Q: What does r2SCAN meta-GGA give for the (110) surface of TaPd5Zn4 (P4/mmm) (8.0-Å-thick slab)?
A: The density of states within about 0.2 eV of the Fermi level is 0.499 states/eV per atom.

Task: estimate the HISS result for the (11-20) surface of ordered Ga0.25Al0.75P0.5As0.5 (P3m1) (5.9-Å-thick slab).
Answer: theoretical smallest direct gap 2.043 eV

Q: What does HSE06+D3(BJ) give for an isolated sheet of AgC2S2O6F6 (P-1) (1-layer)?
A: The density of states within about 0.2 eV of the Fermi level is 0.090 states/eV per atom.

Task: estimate the r2SCAN meta-GGA result for the (110) surface of TiFeCoGa (F-43m) (8.1-Å-thick slab) (remark: doubtful).
Answer: surface energy 2.31 J/m2